Simulation summary

methylated amorphous SiO2 (a model of SiOCH), with 2.8 Si-CH3 and 1.4 OH per nm², reaction EtSH → SEt* + H* (by S-H scission, opening one of the surface's Si-O bonds; EtSH = ethanethiol), 1.45 nm² cell by rev-vdW-DF2//r2SCAN+rVV10 (remark: not checked against measurements; one patch of a glass that a learned potential made; the slab may have a lower form) => final-state energy with products adsorbed, relative to reactants at infinite separation -0.15 eV
bare Mo(110), reaction MoCl5 → MoCl4* + Cl* at a full inhibitor layer of pyrrole (bound by pyrrole → C4H4N* + ½ H2; 4.6 per nm²), 1.54 nm² cell by rev-vdW-DF2//r2SCAN+rVV10 (remark: not checked against measurements; the inhibitors move aside, over an unknown barrier) => final-state energy with products adsorbed, relative to reactants at infinite separation -1.79 eV